| compound | space group | system | method | remark | result |
|---|---|---|---|---|---|
| 4H-SiC | P63mc | N substituting for C (site 1 of 2), 1 in 16 | GGA-PBEsol | doubtful | substitution energy -0.30 eV |
| Al3In3Se4S2 | - | sheet | GGA-PBE | doubtful | ionization energy 6.09 eV |
| InAlO3 | C2/m | (001) surface, 11.7 Å film | GGA-PBE | - | ionization energy 6.33 eV |
| SnMgO2 | Aem2 | atomically thin sheet, thickness 1 layer | rev-vdW-DF2 | - | mean electron effective mass 0.70 m_e |
| V4Fe4BiAs3 | P-43m | - | r²SCAN | - | formation energy -0.15 eV/atom |
| γ-aluminum hydride | - | (100) facet, t_film = 8.1 Å | r²SCAN | - | ionization energy 5.78 eV |
| ordered InP0.4As0.6 | R3m | (11-20) facet, t_film = 6.4 Å | GGA-PBEsol | - | mean distance to the nearest neighbour 2.580 Å; distance between the film's outermost nuclei 4.851 Å; shortest distance between two atoms 2.512 Å |
| ordered MgS0.5Se0.5 | R-3m | (11-20) facet, t_film = 5.6 Å | MACE-MPA-0 (machine-learned potential) | - | surface energy 0.77 J/m2 |
| zirconia | P42/nmc | (100) facet, t_film = 9.0 Å | GGA-PBEsol | - | mean distance to the nearest neighbour 2.056 Å; distance between the film's outermost nuclei 7.306 Å; shortest distance between two atoms 2.015 Å |
| BaPbGe2O6 | P4/mmm | substitutional aluminum impurity at the germanium site (Al_Ge), doped with 12.5% aluminum | GGA-PBEsol | - | density of states within about 0.4 eV of the Fermi level 0.156 states/eV per atom |
| LaPtIn | P-62m | - | MACE-MPA-0 (machine-learned potential) | - | formation energy -1.00 eV/atom |
| As4P3Br3 | Cm | - | DFT-LDA | - | mean electron effective mass 0.29 m_e |